Simulation summary

formula, symmetry, system, functional, remark, result
Sc2ZrS4, "Cmmm, No. 65", -, DFT-PBEsol, -, V/N 19.0 Å^3/atom
GaAlB2N4, R3m, -, DFT (r2SCAN), -, hole conductivity effective mass (directional harmonic mean) 0.637 mₑ
TaNbTi, "Imma, No. 74", in the TaNbMn lattice, DFT (r2SCAN), -, electronic density of states near the Fermi level (within about 0.2 eV) 1.287 states/eV per atom
Sc3Co2Ga, "P4/mmm, No. 123", -, DFT-PBEsol, -, "elastic stiffness coefficient c13 81.67 GPa; elastic stiffness coefficient c33 137.3 GPa; elastic stiffness coefficient c44 60.53 GPa; highest spin moment of any atom 0.516 μ_B; Hill-averaged Poisson ratio 0.290; speed of sound (longitudinal, polycrystalline) 5.597 km/s"
AlPSnS, P3m1, -, DFT (LDA), doubtful, static k value 11.7
In2Se5S, "P1, No. 1", -1% [001] uniaxial strain, r2SCAN+D3(BJ), without LO-TO splitting, highest Γ-point phonon frequency 300 cm^-1
AuCoSe2, "P63/mmc, No. 194", -, PET-MAD-S 1.6 (machine-learned potential), -, "elastic stiffness coefficient c44 16.15 GPa; Hill-averaged Poisson ratio 0.340; speed of sound (longitudinal, polycrystalline) 3.894 km/s; speed of sound (shear waves, polycrystal) 1.919 km/s; θD from elastic constants 238.9 K"
CsKCaBrI3, "Imm2, No. 44", in the CsRbCaBrI3 lattice, HISS, without LO-TO splitting, highest Γ-point phonon frequency 214 cm^-1
TaNbO2Br4I2, "Cm, No. 8", +0.8% [001] uniaxial strain, rVV10, without LO-TO splitting, highest Γ-point phonon frequency 425 cm^-1
Ba2IrZnO6, "Fm-3m, No. 225", at 12 gigapascals, MS-B86bl, not the ground state, V/N 12.6 Å^3/atom
FrCs3I4, "Cmmm, No. 65", -, PET-MAD-S 1.6 (machine-learned potential), without LO-TO splitting, highest Γ-point phonon frequency 61 cm^-1
TiV2Si2, "P4/mbm, No. 127", -, WC, doubtful: it includes the strain energy of another functional's geometry, formation energy per atom -0.65 eV/atom
MgCd2HgSSe3, "Pm, No. 6", -, B3PW91, -, V/N 27.7 Å^3/atom
YSH, "P-6m2, No. 187", -, hybrid DFT (HSE06), -, calculated smallest direct gap 3.097 eV
NbV2Mo3, C2/m, -, PET-OMAD-S (machine-learned potential), -, minimum optical phonon frequency ω_min at the Γ point (imaginary modes negative) 169.9 cm^-1
SrMgSSe, R3m, -, TM, -, formation energy per atom -1.75 eV/atom
cubic perovskite BaSiO3, -, -, DFT (LDA), without LO-TO splitting, highest Γ-point phonon frequency 529 cm^-1
YLu2F3Br6, C2/m, -, HSE06+D3(BJ), -, bulk modulus K 27 GPa
HfNbAsP, "P-6m2, No. 187", -, DFT (r2SCAN), -, formation energy per atom -1.08 eV/atom
infinite-layer CaCuO2, -, -2% [100] uniaxial strain, PBEsol+DMFT, -, long-time d-shell moment in the paramagnet (maximum over sites) 0.226 μ_B; largest equal-time local magnetic moment of any d shell 0.790 μ_B; quasi-particle mass in units of the bare band mass 2.027
InHBr, "Immm, No. 71", -, PET-MAD-S 1.6 (machine-learned potential), -, formation energy per atom -0.52 eV/atom
Ru3InSi2, "P4/mmm, No. 123", -, DFT (r2SCAN), -, V/N 13.7 Å^3/atom
BiSeBr, "P21/m, No. 11", -, r2SCAN+D3(BJ), -, minimum optical phonon frequency ω_min at the Γ point (imaginary modes negative) 29.43 cm^-1
CdGa2GeO6, P-3m1, -, r2SCAN+D3(BJ), without LO-TO splitting, highest Γ-point phonon frequency 821 cm^-1
Ba4CaTe5, "I4/mmm, No. 139", ε_biax = +1.6% in the (110) plane, PBE0, -, calculated smallest direct gap 2.972 eV; strain energy Es 5.047 meV/atom; ⟨σ∥⟩ (tension positive) 1.161 GPa
Ge3C, "Imm2, No. 44", -, DFT (r2SCAN), -, V/N 17.2 Å^3/atom
Mg2PbS3, P-3m1, -, DFT-PBEsol, -, bulk modulus K 71 GPa
NbTe2, "R3m, No. 160", -, rVV10, -, electronic density of states near the Fermi level (within about 0.2 eV) 1.030 states/eV per atom; average band velocity magnitude at EF 2.351 10⁵ m/s
Ag2HgGeS2Te2, "C2, No. 5", -, mBJ, -, me* 0.14 mₑ
ScBiS, "P4/nmm, No. 129", -, LAK, -, calculated band gap 0.00 eV
Y3ZrO, "Pm-3m, No. 221", -, LAK, -, electronic density of states near the Fermi level (within about 0.2 eV) 1.383 states/eV per atom
Ti3Mo3PdAl, "R3, No. 146", -, r2SCAN+D3(BJ), -, electronic density of states near the Fermi level (within about 0.2 eV) 0.971 states/eV per atom